Crystal  Symmetry  Case  Functional  Remark  IP [eV]  experiment
2H-SiC (11-20)  P63mc, #186  H-terminated 7.7 Å slab  PBE  -  5.17  -
AlBNAs  R3m  (11-20) surface, 9.8 Å film  PBEsol  -  4.71  -
wurtzite ZnTe  P63mc  (11-20) surface, 8.5 Å film  PBE  -  5.32  ZnTe (phase not stated): ionisation energy = 5.76 eV (photothreshold)
BiSbTe3  R3m  sheet, 2 layers  HSE06@PBE  doubtful  4.90  -
SnSiGe2  R3m  (11-20) surface, 4.1 Å film, hydrogen-capped  PBEsol  -  4.95  -
InSe  R3m  sheet, 1 layer  r2SCAN  -  6.30  -
CuCl  -  (110)-oriented film, t ≈ 9 Å, outermost Cl atoms replaced with F  MS2  -  4.75  -
Sb4SSeTe4  Pm  sheet, 2 layers  r²SCAN+D4  doubtful  5.58  -
chalcopyrite GaAgSe2 (110)  -  thickness t = 6.3 Å  PBEsol+D3  -  5.72  -
α-LiAlO2  R-3m  (11-20) surface, 4.2 Å film  PBEsol+D3(BJ)  -  5.32  -
monoclinic Sb4Se3Te3  Cm, #8  free-standing 2D crystal, 2-layer-thick film  HSE06@PBE  doubtful  5.23  -
monoclinic Sb2SSeTe  P21/m, #11  free-standing 2D crystal, 2-layer-thick film  PBE+D3  -  4.74  -